DFT results

- CsP7 (Pbcm), (100) surface, ending in P over 2 P: r2SCAN+rVV10 surface energy γ 0.19 J m-2
- Mn3TeS8 (R-3m), (0001) surface, ending in 4 S over Mn3Te: r2SCAN+rVV10 surface energy γ 0.17 J m-2
- BaBi2O6(10-10) surface (P-31m, trigonal), half a plane of BaO2 termination above Bi: DFT (r2SCAN) surface energy γ 0.95 J m-2
- MgFeIr4Ga2(101) surface (P4/mmm, tetragonal), half a plane of MgFe termination above 2 Ir: DFT (r2SCAN) surface energy γ 2.52 J m-2
- CaC2-type barium dioxide(110) surface, BaO2 termination above BaO2: DFT (r2SCAN) surface energy γ 0.49 J m-2
- B2 RhGa(111) surface, half a plane of Ga termination above Rh: DFT (r2SCAN) surface energy γ 1.65 J m-2
- NiPtIrO6(10-12) surface (P-31c, trigonal), half a plane of O termination above 2 O, half a plane of O and PtIr: DFT (r2SCAN) surface energy γ 1.23 J m-2
- ThP2(102) surface (Pnma, orthorhombic), half a plane of P termination above P: DFT (r2SCAN) surface energy γ 0.72 J m-2
- Mg2ZnIn (P4/mmm), (100) surface, ending in half a plane of Mg over ZnIn: DFT (r2SCAN) surface energy γ 0.80 J m-2
- HoAu2(001) surface (I4/mmm, tetragonal), Au termination above Ho: DFT (r2SCAN) surface energy γ 1.38 J m-2
- BaFe2IrO6(O2) (P-1, triclinic), (1-10) slab, O termination above O: DFT (r2SCAN) surface energy γ 0.60 J m-2
- SnB5O7F3(010) surface (Cmc2_1, orthorhombic), 2 F termination above F: DFT (r2SCAN) surface energy γ 0.19 J m-2
- BiMnO(AsO4) (P-1, triclinic), (100) slab, BiO termination above O: r2SCAN+U surface energy γ 0.48 J m-2
- chalcopyrite TlCuS2(101) surface (I-42d, tetragonal), half a plane of S termination above Cu: DFT (r2SCAN) surface energy γ 0.50 J m-2
- Ba4Ir3O10(010) surface (Cmce, orthorhombic), O termination above Ba and Ir: DFT (r2SCAN) surface energy γ 0.71 J m-2
- Bi2AlSe2BrCl4(010) surface (P-1, triclinic), half a plane of Br termination above Cl: r2SCAN+rVV10 surface energy γ 0.37 J m-2